Calculated properties

* orthorhombic PtSi in Pnma, -2.25% biaxial strain in the (010) plane: MACE-MPA-0 (machine-learned potential) ΔE vs. the undeformed cell 12.13 meV atom⁻¹, average in-plane stress (tensile positive) -5.713 GPa
* HfGe2 in Cmcm, +1% biaxial strain in the (001) plane: PET-OMAD-S (machine-learned potential) ΔE vs. the undeformed cell 1.805 meV atom⁻¹, average in-plane stress (tensile positive) 1.667 GPa
* Ni1 Pt1 in #156, +1.6% biaxial strain in the (11-20) plane: MEAM (force field) ΔE vs. the undeformed cell 6.734 meV atom⁻¹, average in-plane stress (tensile positive) 5.030 GPa
* GaAlNP in P3m1, +1.6% biaxial strain in the (0001) plane: PBE+D3(BJ) ΔE vs. the undeformed cell 5.432 meV atom⁻¹, average in-plane stress (tensile positive) 3.549 GPa
* O5 Ti1 W1 in #26, +0.75% shear strain between [001] and [010]: PET-OMat-S (machine-learned potential) ΔE vs. the undeformed cell 0.070 meV atom⁻¹, shearing stress (τ) 0.110 GPa
* paraelectric LiTaO3, +4.5% biaxial strain in the (0001) plane, other dimensions held: r2SCAN (remark: doubtful: two programs disagree under PBEsol) ΔE vs. the undeformed cell 43.73 meV atom⁻¹
* Hf1 O8 Ti1 Zr2 in #21, -3% biaxial strain in the (001) plane, other dimensions held: PBEsol ΔE vs. the undeformed cell 31.54 meV atom⁻¹, average in-plane stress (tensile positive) -13.04 GPa
* O2 Ti1 in #154, -1.6% biaxial strain in the (0001) plane: PBE ΔE vs. the undeformed cell 2.366 meV atom⁻¹, average in-plane stress (tensile positive) -1.071 GPa
* Nb2V2CN3 in Cm, -2% uniaxial strain along [001]: PET-OMAD-S (machine-learned potential) ΔE vs. the undeformed cell 4.382 meV atom⁻¹, uniaxial stress (tension positive) -7.237 GPa
* O8 Si1 Sn3 in #148, +1% uniaxial strain along [11-20]: PBE ΔE vs. the undeformed cell 0.875 meV atom⁻¹, uniaxial stress (tension positive) 2.884 GPa
* Ti2SiGeN4O2 in P1, -0.5% biaxial strain in the (001) plane: PBEsol ΔE vs. the undeformed cell 0.462 meV atom⁻¹, average in-plane stress (tensile positive) -0.705 GPa
* Al5 Cu1 Ni2 Ru2 in #10, -2.4% uniaxial strain along [001]: PET-OMat-S (machine-learned potential) ΔE vs. the undeformed cell 4.020 meV atom⁻¹, uniaxial stress (tension positive) -4.138 GPa